Simulation summary

Task: estimate the MEAM (force field) result for L10 VPt (under biaxial strain of +2% in the (001) plane).
Answer: energy relative to the unstrained cell 28.76 meV/atom and mean in-plane stress, positive in tension 16.21 GPa

Task: estimate the r2SCAN result for In3AlPAs3 (R3m) (+1.5% uniaxial strain along [1-100]).
Answer: energy relative to the unstrained cell 1.641 meV/atom and uniaxial stress, positive in tension 1.337 GPa

Task: estimate the r2SCAN+rVV10 result for Mg2Hg2ZnS5 (R3m) (-0.75% biaxial strain in the (11-20) plane).
Answer: energy relative to the unstrained cell 0.761 meV/atom and mean in-plane stress, positive in tension -0.702 GPa

Task: estimate the SOGGA result for Hg5SSeTe3 (No. 160) (+2% axial strain along [0001] at fixed cross-section).
Answer: energy relative to the unstrained cell 2.922 meV/atom and uniaxial stress, positive in tension 1.516 GPa

Q: What does PBEsol give for wurtzite MgSe (P63mc) (+0.75% uniaxial strain along [11-20])?
A: The energy relative to the unstrained cell is 0.178 meV/atom and the uniaxial stress, positive in tension is 0.299 GPa.

Task: estimate the mBEEF result for Cs2SrCdCl6 (No. 225) ((110)-plane biaxial strain: +1.6%, cell clamped out of plane).
Answer: energy relative to the unstrained cell 2.417 meV/atom and mean in-plane stress, positive in tension 0.930 GPa

Task: estimate the MACE-MPA-0 (machine-learned potential) result for Ag3CuCl4 (No. 121) (under biaxial strain of +3.6% in the (100) plane).
Answer: energy relative to the unstrained cell 3.072 meV/atom and mean in-plane stress, positive in tension 0.564 GPa

Task: estimate the r2SCAN result for InAl3SbAs3 (No. 156) (under biaxial strain of +3% in the (10-10) plane).
Answer: energy relative to the unstrained cell 18.72 meV/atom and mean in-plane stress, positive in tension 3.738 GPa

Q: What does PBEsol give for wurtzite SiC (under biaxial strain of +2.4% in the (11-20) plane)?
A: The energy relative to the unstrained cell is 19.91 meV/atom and the mean in-plane stress, positive in tension is 12.41 GPa.

Task: estimate the PET-OMAD-S (machine-learned potential) result for Mg2Cd3S4Se (Imm2) (+1.5% biaxial strain in the (001) plane).
Answer: energy relative to the unstrained cell 1.448 meV/atom and mean in-plane stress, positive in tension 0.635 GPa

Task: estimate the PBEsol result for LiAgGa2S4 (No. 121) ((001)-plane biaxial strain: +2.4%, cell clamped out of plane).
Answer: energy relative to the unstrained cell 8.982 meV/atom and mean in-plane stress, positive in tension 2.925 GPa

Q: What does r2SCAN give for CdSe (P42/mnm) (+1.2% shear strain between [110] and [001])?
A: The energy relative to the unstrained cell is 0.155 meV/atom and the shear stress is 0.136 GPa.

Task: estimate the LDA result for Y2O2Te (No. 139) (under uniaxial strain of +1.6% in the [100] direction).
Answer: energy relative to the unstrained cell 2.530 meV/atom and uniaxial stress, positive in tension 2.897 GPa

Q: What does rigid-ion Morse (force field) give for CaSc2ZrO6 (No. 146) (applied [11-20]–[0001] shear of +2.4%)?
A: The energy relative to the unstrained cell is 2.022 meV/atom and the shear stress is 2.138 GPa.

Task: estimate the LDA result for Hg5Se2Te3 (R3m) (+1.5% uniaxial strain along [1-100]).
Answer: energy relative to the unstrained cell 0.773 meV/atom and uniaxial stress, positive in tension 0.575 GPa

Q: What does WC give for LiIrSe2 (No. 166) (under biaxial strain of +3% in the (11-20) plane)?
A: The energy relative to the unstrained cell is 10.42 meV/atom and the mean in-plane stress, positive in tension is 3.052 GPa.

Task: estimate the PET-OMat-S (machine-learned potential) result for LaTaO4 (No. 88) (under biaxial strain of +3.6% in the (001) plane).
Answer: energy relative to the unstrained cell 24.07 meV/atom and mean in-plane stress, positive in tension 6.814 GPa

Task: estimate the PBEsol result for ScAlN2 (P-4m2) (+2% biaxial strain in the (110) plane, other dimensions held).
Answer: energy relative to the unstrained cell 10.31 meV/atom and mean in-plane stress, positive in tension 6.695 GPa

Task: estimate the PET-OMat-S (machine-learned potential) result for V2In (No. 139) (under uniaxial strain of -1.5% in the [001] direction).
Answer: energy relative to the unstrained cell 1.976 meV/atom and uniaxial stress, positive in tension -2.596 GPa

Task: estimate the PET-OMAD-S (machine-learned potential) result for LiNbO3-type ZnGeO3 (R3c) (+2% uniaxial strain along [11-20]).
Answer: energy relative to the unstrained cell 3.519 meV/atom and uniaxial stress, positive in tension 5.844 GPa

Task: estimate the SevenNet-0 (machine-learned potential) result for SrCu2SiS4 (No. 121) (under biaxial strain of +3.6% in the (001) plane).
Answer: energy relative to the unstrained cell 11.22 meV/atom and mean in-plane stress, positive in tension 2.661 GPa

Task: estimate the r2SCAN result for GaAl4P5 (No. 82) (under biaxial strain of +1.6% in the (001) plane).
Answer: energy relative to the unstrained cell 4.473 meV/atom and mean in-plane stress, positive in tension 2.190 GPa

Task: estimate the CHGNet 0.3.0 (machine-learned potential) result for GaAl3N4 (No. 156) (under uniaxial strain of -0.75% in the [0001] direction).
Answer: energy relative to the unstrained cell 0.395 meV/atom and uniaxial stress, positive in tension -1.499 GPa

Q: What does AM05 give for KRb3Pt2H4 (No. 115) (under uniaxial strain of -1.6% in the [100] direction)?
A: The energy relative to the unstrained cell is 0.599 meV/atom and the uniaxial stress, positive in tension is -0.415 GPa.

Task: estimate the PET-OMAD-S (machine-learned potential) result for RbCaSbI6 (No. 149) (under biaxial strain of +1.5% in the (0001) plane).
Answer: energy relative to the unstrained cell 1.397 meV/atom and mean in-plane stress, positive in tension 0.317 GPa

Task: estimate the r2SCAN result for LiBiOSe (P4/nmm) (-1.5% biaxial strain in the (001) plane).
Answer: energy relative to the unstrained cell 4.043 meV/atom and mean in-plane stress, positive in tension -2.485 GPa

Task: estimate the EAM (force field) result for hcp Co (P63/mmc) (-2% uniaxial strain along [1-100]).
Answer: energy relative to the unstrained cell 3.274 meV/atom and uniaxial stress, positive in tension -4.709 GPa

Q: What does PET-MAD-S 1.6 (machine-learned potential) give for Co2HfSi2 (I4/mmm) (+1.5% biaxial strain in the (100) plane)?
A: The energy relative to the unstrained cell is 5.857 meV/atom and the mean in-plane stress, positive in tension is 4.659 GPa.

Task: estimate the PBEsol result for Ba2Ag5LaSe5S (No. 8) (under biaxial strain of +0.5% in the (010) plane).
Answer: energy relative to the unstrained cell 0.340 meV/atom and mean in-plane stress, positive in tension 0.437 GPa

Task: estimate the r2SCAN result for Ga2AlP3 (No. 119) (under biaxial strain of +1.5% in the (001) plane).
Answer: energy relative to the unstrained cell 3.773 meV/atom and mean in-plane stress, positive in tension 2.075 GPa

Q: What does WC give for Ba2SeH2 (No. 139) (under biaxial strain of -0.5% in the (100) plane)?
A: The energy relative to the unstrained cell is 0.386 meV/atom and the mean in-plane stress, positive in tension is -0.430 GPa.

Q: What does PET-OMat-S (machine-learned potential) give for B-V2O5 (No. 15) (under biaxial strain of +3% in the (010) plane)?
A: The energy relative to the unstrained cell is 13.70 meV/atom and the mean in-plane stress, positive in tension is 6.682 GPa.